## HfZrO4 [Pc], Sc on Hf's site next to interstitial H, net spin 1 μB at charge -1 and 0 μB at charge -2
DD-r²SCAN results
remark: one charge is never the lowest (negative U); a lower electronic state was found; the host also self-traps holes; such barriers missed their lab check, and real ones can be far lower
nonradiative hole capture barrier in the Marcus approximation, charge state -2 before capture: 0.03 eV